HSE06 hybrid DFT predicts that NaAlSe$_2$ (C2/m, monoclinic) has a computed widest DOS gap near the Fermi level E$_F$ of 3.623 eV and a computed energy separation between the highest filled and lowest empty states of 3.623 eV.

HSE06 hybrid DFT gives As$_{\mathrm{Ni}}$ in nickel tantalate (P4$_2$/mnm, tetragonal) (1 out of 4) a computed widest DOS gap near the Fermi level E$_F$ of 2.764 eV, a computed energy separation between the highest filled and lowest empty states of 0.000 eV, a total magnetization of the cell of 5 Bohr magnetons and a maximum spin magnetic moment on a single atom of 1.754 Bohr magnetons.

DFT (PBEsol) predicts that KFeTi$_2$O$_6$ (C2/c, monoclinic) (remark: not the ground state) has a computed widest DOS gap near the Fermi level E$_F$ of 1.131 eV and a computed energy separation between the highest filled and lowest empty states of 1.131 eV.

N12 predicts that V$_{\mathrm{S}}^{0}$ (site 1 of 2) in ordered Cs$_{0.5}$Rb$_{0.5}$NaS (P4mm, tetragonal) (supercell of 48 atoms) has a computed widest DOS gap near the Fermi level E$_F$ of 1.607 eV and a computed energy separation between the highest filled and lowest empty states of 1.088 eV.

HSE06 hybrid DFT predicts that Cd$_3$Zn$_3$S$_4$Se$_2$ (P$\bar{4}$m2, tetragonal) has a computed widest DOS gap near the Fermi level E$_F$ of 2.174 eV and a computed energy separation between the highest filled and lowest empty states of 2.174 eV.

r²SCANh predicts that Se$_{\mathrm{Cl}}$ (site 3 of 3) in ordered ZnCl$_{1.5}$Br$_{0.5}$ (Pmm2, orthorhombic) (1 out of 12) (remark: doubtful) has a computed widest DOS gap near the Fermi level E$_F$ of 2.197 eV.

DFT (PBEsol) predicts that NaBa$_3$SbO$_6$ (R$\bar{3}$c, rhombohedral) has a computed widest DOS gap near the Fermi level E$_F$ of 3.102 eV and a computed energy separation between the highest filled and lowest empty states of 3.102 eV.

As measured, Ge0.2Si0.8 (alloy, amorphous) has an optical gap of 1.62 eV (film, hydrogenated (a-Si1-xGex:H), glow discharge). rev-vdW-DF2 gives As$_{\mathrm{Si}}$ (site 4 of 5) in ordered Ge$_{0.2}$Si$_{0.8}$ (I$\bar{4}$m2, tetragonal) (x_As = 12.5%) a computed widest DOS gap near the Fermi level E$_F$ of 0.355 eV and a computed energy separation between the highest filled and lowest empty states of 0.000 eV.

DFT (PBEsol) gives V$_{\mathrm{Y}}^{0}$ (next to 6 Se) in ordered YTlS$_{0.5}$Se$_{1.5}$ (P3m1, trigonal) (supercell of 32 atoms) a computed widest DOS gap near the Fermi level E$_F$ of 1.022 eV and a computed energy separation between the highest filled and lowest empty states of 0.000 eV.

HISS predicts that CaTiF5 (C2/c) (remark: doubtful) has a computed widest DOS gap near the Fermi level E$_F$ of 4.835 eV.

r²SCANh gives HAlSO$_5$ (C2/c, monoclinic) a computed widest DOS gap near the Fermi level E$_F$ of 7.625 eV and a computed energy separation between the highest filled and lowest empty states of 7.625 eV.

N12-SX predicts that LaZnF$_5$ (C2/c, monoclinic) has a computed widest DOS gap near the Fermi level E$_F$ of 7.290 eV and a computed energy separation between the highest filled and lowest empty states of 7.290 eV.

r²SCAN+D3(BJ) gives Te$_{\mathrm{S}}$ (site 1 of 3) in ordered Cd$_{0.5}$Hg$_{0.5}$S$_{0.75}$Se$_{0.25}$ (Pm, monoclinic) (1 out of 12) a computed widest DOS gap near the Fermi level E$_F$ of 0.400 eV and a computed energy separation between the highest filled and lowest empty states of 0.400 eV.

DD-r²SCANH predicts that LiNbO2 (P63/mmc) has a computed widest DOS gap near the Fermi level E$_F$ of 2.433 eV and a computed energy separation between the highest filled and lowest empty states of 2.433 eV.

HSE06 hybrid DFT predicts that ordered BeSe$_{0.5}$Te$_{0.5}$ (P$\bar{4}$m2, tetragonal) has a computed widest DOS gap near the Fermi level E$_F$ of 2.623 eV and a computed energy separation between the highest filled and lowest empty states of 2.623 eV.

HSE06 hybrid DFT gives Cd$_5$ZnS$_4$Se$_2$ (Cm, monoclinic) a computed widest DOS gap near the Fermi level E$_F$ of 1.942 eV and a computed energy separation between the highest filled and lowest empty states of 1.942 eV.

AM05 predicts that ordered YSc$_{0.5}$In$_{0.5}$N$_2$ (C2/m, monoclinic) has a computed widest DOS gap near the Fermi level E$_F$ of 0.844 eV and a computed energy separation between the highest filled and lowest empty states of 0.844 eV.

In the lab, undoped CdSe (zincblende, F-43m) shows a band gap of 1.67 eV. r²SCAN+D4 gives Bi substituting for Cd in zinc-blende CdSe (F-43m) (1 in 16) a computed widest DOS gap near the Fermi level E$_F$ of 1.254 eV and a computed energy separation between the highest filled and lowest empty states of 0.000 eV.

HSE06 hybrid DFT gives AsNbO4 (Pc) a computed widest DOS gap near the Fermi level E$_F$ of 3.232 eV and a computed energy separation between the highest filled and lowest empty states of 3.232 eV.

HSE06 hybrid DFT gives N$_{\mathrm{O}}$ (site 3 of 4) in ordered CuIn$_{0.75}$Ga$_{0.25}$O$_2$ (P2/m, monoclinic) (1 out of 16) a computed widest DOS gap near the Fermi level E$_F$ of 0.886 eV, a computed energy separation between the highest filled and lowest empty states of 0.000 eV, a total magnetization of the cell of 1 Bohr magnetons and a maximum spin magnetic moment on a single atom of 0.356 Bohr magnetons.

DFT (PBEsol) gives Nb2Co2GaSb (I-42d) (remark: doubtful: it relaxed to a cell whose proportions differ from the given one's by over 8%) a computed widest DOS gap near the Fermi level E$_F$ of 0.748 eV and a computed energy separation between the highest filled and lowest empty states of 0.748 eV.

DFT (PBEsol) gives a free-standing 2D crystal of LaH$_2$Cl a computed widest DOS gap near the Fermi level E$_F$ of 2.084 eV and a computed energy separation between the highest filled and lowest empty states of 2.084 eV.

DFT (PBEsol) predicts that F$_{\mathrm{O}}$ in Cs$_4$RhO$_4$ (I4/m, tetragonal) (1 out of 16) (remark: not the ground state; doubtful) has a computed widest DOS gap near the Fermi level E$_F$ of 0.206 eV.

DFT (PBEsol) gives Cd$_{\mathrm{Te}}^{0}$ in ordered CdSe$_{0.5}$Te$_{0.5}$ (P3m1, trigonal) (supercell of 36 atoms) a computed widest DOS gap near the Fermi level E$_F$ of 0.609 eV and a computed energy separation between the highest filled and lowest empty states of 0.000 eV.